Simulation summary

r2SCAN+rVV10 gives a NaLuS$_{2}$(0001)/Ag$_{2}$BaGeS$_{4}$(100) stack a work of separation of 0.299 J/m², a shortest distance across of 2.92 Å and an interface dipole of -1.28 eV.
r2SCAN+rVV10 gives a K$_{2}$Te(110)/BeS(110) stack a work of separation of 0.496 J/m², a shortest distance across of 2.47 Å and an interface dipole of -1.49 eV.
r2SCAN+rVV10 gives a Sc$_{3}$InN(110)/CaP(10$\bar{1}$0) stack (remark: this method failed a lab check: work of separation) a work of separation of 2.00 J/m².
r2SCAN+rVV10 gives a KI(110)/ZnWO$_{4}$(010) stack a work of separation of 0.403 J/m², a shortest distance across of 2.81 Å and an interface dipole of -0.924 eV.
r2SCAN+rVV10 gives P-6m2 TaN(10-11) on I-42d ZnSiAs2(110), fit 2 (remark: this method failed a lab check: work of separation) a work of separation of 2.97 J/m².
r2SCAN+rVV10 predicts that a Pb(100)/SnTe(100) stack (remark: this method failed a lab check: work of separation) has a work of separation of 0.604 J/m².
r2SCAN+rVV10 predicts that a W$_{2}$C(010)/Mo$_{5}$Ge$_{3}$(100) stack has a work of separation of 4.27 J/m², a shortest distance across of 2.12 Å and a contact potential of 0.560 eV.
r2SCAN+rVV10 predicts that a TaB(010)/Ta(110) stack has a work of separation of 5.57 J/m², a shortest distance across of 2.15 Å and a contact potential of -0.0654 eV.